Calculated properties

At the r²SCAN level, AuPt3Ni2 (#123) shows a states at Fermi level with spin-orbit coupling of 0.86 per eV per atom.

At the r²SCAN level, BeHgS2 (#33) shows a mean electron mass of 0.27 electron masses.

According to r2SCAN+U, CrP2O7 (#5) has a site moments (Cr) of 1.78 μB.

At the r²SCAN level, Ag2Zr3 (#139) shows an electrons per atom (filled shells, Zr 4d) of 3.1, a band centre from the Fermi level (filled shells, Zr 4d) of -1.39 eV, an electrons per atom (filled shells, Ag 4d) of 9.7 and a band centre from the Fermi level (filled shells, Ag 4d) of -5.36 eV.